{"formula": "Pd3Mo (11-20)", "sg": "R-3m", "case": "5.5-Å-thick slab", "xc": "MEAM (force field)", "surface energy per unit area [J/m²]": 2.0}
{"formula": "Ni2SrSi2 (101)", "sg": "I4/mmm", "case": "3.7-Å-thick slab", "xc": "HISS", "vacuum work function [eV]": 4.5}
{"formula": "Ti2Nb3Ru5", "sg": "C2/m", "case": "(100) surface, 19.4 Å film", "xc": "r²SCAN", "density of states within about 0.2 eV of the Fermi energy [states/eV per atom]": 0.672}
{"formula": "Cu2Ti (100)", "sg": "Cmcm", "case": "3.9-Å-thick slab", "xc": "WC", "calculated band-gap energy [eV]": 0.0}
{"formula": "Ag2HgSiSeTe3", "sg": "Cm", "case": "(010) surface, 4.4 Å film", "xc": "HSE06", "electron affinity χ [eV]": 3.4}
{"formula": "SnNi2U2", "sg": "P4/mbm", "case": "Co_Ni, with 12.5% cobalt", "xc": "PBEsol", "unit-cell edge length a [Å]": 6.673, "unit-cell parameter c [Å]": 4.002, "average bond length at the dopant site (9 nearest neighbors) [Å]": 2.708, "relative change in volume per atom [%]": -0.472}
{"formula": "In3RhCa2", "sg": "R-3m", "case": "Zr_Ca, 1 out of 8", "xc": "MACE-MPA-0 (machine-learned potential)", "substitution energy E_sub [eV]": 0.8}
{"formula": "Al4CdSb4S (11-20)", "sg": "R3m", "case": "6.5-Å-thick slab", "xc": "PBEsol", "electron affinity χ [eV]": 4.8}